Crystal	Space group	System	Theory	Remark	Surface energy γ [J/m2]
cubic BaIr₄Sb₁₂(301) surface	Im-3	-	r2SCAN+rVV10	-	1.03
KMn8O16	P1	(1-10) surface	r2SCAN+U	may be polar	0.80
FrLuO2	R-3m	(0001) surface	r2SCAN+rVV10	-	0.31
triclinic IrO₄₇Zr₂₄(100) surface	P1	-	r2SCAN meta-GGA	-	1.52
orthorhombic CuInPt₂Sn₂Ti₃(001) surface	Imm2	-	r2SCAN meta-GGA	may be polar	1.89
monoclinic Cu₂GeTe₃(100) surface	Cc	-	r2SCAN+rVV10	-	0.48
orthorhombic Ba₂Bi₂FIn(100) surface	P2₁2₁2₁	-	r2SCAN+rVV10	-	0.63
rhombohedral S₃Te₃Y₄(11-26) surface	R3m	-	r2SCAN+rVV10	-	0.63